DFT results

compound, case, theory, remark, result
amorphous Ga-Zn oxide (Ga:Zn = 5:1), "Ga atom (neighbours O at 1.83, 1.89 and 1.90 Å; nearest metal Ga at 3.22 Å; 1.85 Å from the defect) with the most spin in its sphere at an O vacancy (charge +1; the missing O was bonded to 1 Ga and 2 Zn; nearest metals Ga at 1.9 Å, Zn at 2.3 Å, Zn at 2.5 Å, Ga at 3.3 Å and Ga at 3.5 Å)", HSE06 on r2SCAN geometries, not checked against measurements; a learned potential made the glass; this method's Ga and In couplings were 30 to 70% too small in two measured radicals; the isotropic part lacks core polarization; this form is never the stable one in HSE06, ⁶⁹Ga isotropic hyperfine coupling constant 2472 MHz; principal value of A(⁶⁹Ga) with the smallest magnitude 2400 MHz; principal ⁶⁹Ga HFCC (middle in magnitude) 2401 MHz; principal ⁶⁹Ga hyperfine coupling constant of largest magnitude 2616 MHz
amorphous InGaZnO4 of low density (5.53 g/cm³), "Ga atom (neighbours O at 1.83, 1.87 and 1.88 Å; H at 1.66 Å; nearest metal Ga at 2.95 Å; 1.66 Å from the defect) at an O vacancy holding one H (charge 0; as H on metal; the missing O was bonded to 1 In, 1 Ga and 2 Zn; nearest metals Ga at 1.9 Å, Zn at 2.0 Å, In at 2.2 Å, Zn at 2.7 Å and Ga at 3.5 Å)", HSE06 on r2SCAN geometries, not checked against measurements; a learned potential made the glass; it may ionize in a larger cell; this method's Ga and In couplings were 30 to 70% too small in two measured radicals; the isotropic part lacks core polarization; this form is never the stable one in HSE06, ⁶⁹Ga isotropic hyperfine coupling constant 124 MHz; principal value of A(⁶⁹Ga) with the smallest magnitude 118 MHz; principal ⁶⁹Ga HFCC (middle in magnitude) 119 MHz; principal ⁶⁹Ga hyperfine coupling constant of largest magnitude 136 MHz
Ga₂O₃ in the amorphous phase, "Ga atom (neighbours O at 1.89, 1.91, 2.05 and 2.13 Å; nearest metal Ga at 3.10 Å; 1.77 Å from the defect) with the most spin in its sphere at an O vacancy (charge +1; the missing O was bonded to 3 Ga; nearest metals Ga at 1.8 Å, Ga at 1.9 Å, Ga at 2.6 Å, Ga at 3.1 Å and Ga at 3.5 Å)", LAK on r2SCAN geometries, not checked against measurements; a learned potential made the glass; the isotropic part lacks core polarization; this form is never the stable one in HSE06, ⁶⁹Ga isotropic hyperfine coupling constant 2650 MHz; principal value of A(⁶⁹Ga) with the smallest magnitude 2588 MHz; principal ⁶⁹Ga HFCC (middle in magnitude) 2593 MHz; principal ⁶⁹Ga hyperfine coupling constant of largest magnitude 2770 MHz
In-Ga-O in the amorphous phase (In:Ga at. ratio 1:5), "Ga atom (neighbours O at 1.84, 1.87, 1.90 and 1.98 Å; nearest metal In at 2.96 Å; 4.84 Å from the defect) at an O vacancy holding one H (charge 0; as H on metal; the missing O was bonded to 3 Ga; nearest metals Ga at 1.6 Å, Ga at 1.9 Å, Ga at 2.3 Å, Ga at 3.4 Å and Ga at 3.6 Å)", r2SCAN, not checked against measurements; a learned potential made the glass; this method's Ga and In couplings were 30 to 70% too small in two measured radicals; the isotropic part lacks core polarization; this form is never the stable one in HSE06, ⁶⁹Ga isotropic hyperfine coupling constant 89.0 MHz; principal value of A(⁶⁹Ga) with the smallest magnitude 82.0 MHz; principal ⁶⁹Ga HFCC (middle in magnitude) 83.0 MHz; principal ⁶⁹Ga hyperfine coupling constant of largest magnitude 103 MHz
Ga-Zn-O in the amorphous phase (Ga:Zn at. ratio 2:1), "Ga atom (neighbours O at 1.80, 1.80 and 1.92 Å; nearest metal Ga at 2.80 Å; 1.65 Å from the defect) with the most spin in its sphere at an O vacancy holding one H (charge 0; as H on metal; the missing O was bonded to 2 Ga and 1 Zn; nearest metals Ga at 1.6 Å, Ga at 1.8 Å, Zn at 2.1 Å, Ga at 3.2 Å and Ga at 3.3 Å)", LAK on r2SCAN geometries, not checked against measurements; a learned potential made the glass; the isotropic part lacks core polarization; this form is never the stable one in HSE06, ⁶⁹Ga isotropic hyperfine coupling constant 1044 MHz; principal value of A(⁶⁹Ga) with the smallest magnitude 974 MHz; principal ⁶⁹Ga HFCC (middle in magnitude) 976 MHz; principal ⁶⁹Ga hyperfine coupling constant of largest magnitude 1181 MHz
In-Ga-O in the amorphous phase (In:Ga at. ratio 1:2), "Ga atom (neighbours O at 1.83, 1.93, 1.93 and 2.21 Å; H at 1.61 Å; nearest metal Ga at 3.03 Å; 1.61 Å from the defect) at an O vacancy holding one H (charge 0; as H on metal; the missing O was bonded to 1 In and 3 Ga; nearest metals Ga at 2.1 Å, In at 2.1 Å, Ga at 2.3 Å, Ga at 2.4 Å and Ga at 3.3 Å)", r2SCAN, not checked against measurements; a learned potential made the glass; this method's Ga and In couplings were 30 to 70% too small in two measured radicals; the isotropic part lacks core polarization; this form is never the stable one in HSE06, ⁶⁹Ga isotropic hyperfine coupling constant 746 MHz; principal value of A(⁶⁹Ga) with the smallest magnitude 720 MHz; principal ⁶⁹Ga HFCC (middle in magnitude) 720 MHz; principal ⁶⁹Ga hyperfine coupling constant of largest magnitude 797 MHz
Ga-Zn-O in the amorphous phase (Ga:Zn at. ratio 1:1), "Ga atom (neighbours O at 1.87, 1.89 and 1.89 Å; nearest metal Zn at 3.07 Å; 1.91 Å from the defect) with the most spin in its sphere at an O vacancy holding one H (charge 0; as H on metal; the missing O was bonded to 2 Ga and 1 Zn; nearest metals Ga at 1.9 Å, Ga at 1.9 Å, Zn at 2.0 Å, Ga at 3.6 Å and Ga at 3.6 Å)", LAK on r2SCAN geometries, not checked against measurements; a learned potential made the glass; it may ionize in a larger cell; the isotropic part lacks core polarization; this form is never the stable one in HSE06, ⁶⁹Ga isotropic hyperfine coupling constant 3685 MHz; principal value of A(⁶⁹Ga) with the smallest magnitude 3612 MHz; principal ⁶⁹Ga HFCC (middle in magnitude) 3613 MHz; principal ⁶⁹Ga hyperfine coupling constant of largest magnitude 3832 MHz
Ga-Zn-O in the amorphous phase (Ga:Zn at. ratio 1:5), metal with the most spin at an O vacancy holding one H (charge 0; with one electron trapped on metals), r2SCAN, not checked against measurements; a learned potential made the glass; this method's Ga and In couplings were 30 to 70% too small in two measured radicals; the isotropic part lacks core polarization; such forms are almost never the stable ones; some sites may ionize in a larger cell; some sites aren't minima in HSE06, isotropic ⁶⁹Ga hyperfine coupling (mean over 6 sites where that is Ga) 1560 MHz; isotropic ⁶⁹Ga hyperfine coupling (lowest of 6 sites where that is Ga) 1032 MHz; isotropic ⁶⁹Ga hyperfine coupling (highest of 6 sites where that is Ga) 2161 MHz; scatter (1σ) of the isotropic ⁶⁹Ga hyperfine coupling (over 6 sites where that is Ga) 406 MHz